Simulation summary

1. Rh(111) (clean surface), N atom (in C2H6N; bonded to 2 C, and to 2 Rh of the surface) of the adsorbed product of the step SiMe3* → SiMe2* + Me* (earlier: SiMe3(NMe2) dissociates at its bond to NMe2), adsorbate coverage of 1.01 per nm²: r2SCAN+rVV10 (remark: the product may have lower forms) d(N–C) 1.46 angstrom, N–Rh(surf) bond length 2.09 angstrom, height relative to the topmost heavy atom of the surface before adsorption 1.8 angstrom
2. dimerized Ge(100) (2×1) with a monolayer of H, one on each dimer atom, N atom (in C4H13N2Si; bonded to 2 C and Si; one of 2 alike) of the adsorbed product of the step Ge-H* + SiH(NMe2)3 → Ge-SiH(NMe2)2* + HNMe2, adsorbate coverage of 0.78 per nm²: r2SCAN+rVV10 (remark: the product may have lower forms) d(N–C) 1.45 angstrom, d(N–Si) 1.72 angstrom, height relative to the topmost heavy atom of the surface before adsorption 2.7 angstrom
3. amorphous HfO2 with 6.7 OH per nm², N atom (in C4H13HfN2O; bonded to 2 C and Hf, and to Hf of the surface) of the adsorbed product of the step O-Hf(NMe2)3* + H2O → O-Hf(NMe2)2(OH)* + HNMe2 (earlier: Hf(NMe2)4 binds at O-H and loses NMe2 as HNMe2), coverage 0.84 per nm²: r2SCAN+rVV10 (remark: one small patch, and a learned potential made the glass; the product may have lower forms) d(N–C) 1.47 angstrom, d(N–Hf) 2.23 angstrom, N–Hf(surf) bond length 2.30 angstrom, height relative to the topmost heavy atom of the surface before adsorption -0.8 angstrom
4. Cu(111) (clean surface), N atom (bonded to 2 C and Si) of intact adsorbed SiMe(NMe2)3, adsorbate coverage of 1.14 per nm²: r2SCAN+rVV10 d(N–C) 1.45 angstrom, d(N–Si) 1.73 angstrom, height relative to the topmost heavy atom of the surface before adsorption 5.0 angstrom
5. hydroxylated cubic bixbyite In₂O₃(111) (3.4 bridging OH/nm²), N atom (in C4H13N2OSn; bonded to 2 C and Sn; accepting an H bond from O) of the adsorbed product of the step O-Sn(NMe2)3* + H2O → O-Sn(NMe2)2(OH)* + HNMe2 (earlier: Sn(NMe2)4 binds at O-H and loses NMe2 as HNMe2), adsorbate coverage of 0.56 per nm²: r2SCAN+rVV10 (remark: the product may have lower forms) d(N–C) 1.47 angstrom, d(N–Sn) 2.12 angstrom, H-bond distance as acceptor, measured to the H on the donor O 1.52 angstrom, height relative to the topmost heavy atom of the surface before adsorption 1.7 angstrom